Simulation summary

formula  case  functional  remark  result
isolated slab with 4 metal-atom layers built from bulk ferroelectric Pca21 ZrO2 in the (001) orientation  polar axis c, with 1 × (OH⁻ added on the positive face and H⁺ added on the negative face) per 27 Å² cell  r²SCAN+rVV10  not checked against measurements; rough, as the bare film leaves this phase  energy change from the bare film (per pair of charges put on the faces, taking up H2O, negative if favorable) -1.079 eV
Mo(110) (bare) against a-Si3N4 terminated by NH2 at 4.3 per nm² and NH at 4.3 per nm²  initial uptake of bis(cyclopentadienyl)dihydridomolybdenum after the inhibitor acetylacetone (enol) (100 Pa; a layer with a one-molecule gap in each cell wherever it stays), precursor at 10 Pa  transition-state theory on optB88-vdW//r²SCAN+rVV10 (no better than guessing on published processes)  r2SCAN+rVV10 missed its lab check on sticking probabilities; first steps on ideal surfaces, not a film's selectivity; one patch of a glass that a learned potential made; the slab has a lower form; this approach missed its lab check on selectivity; uptake on Mo(110) may be too high  log10 of the uptake rate on Mo(110) over that on Si3N4 (150 °C) 13.3; log10 of the uptake rate on Mo(110) over that on Si3N4 (250 °C) 10.8; log10 of the uptake rate on Mo(110) over that on Si3N4 (350 °C) 9.2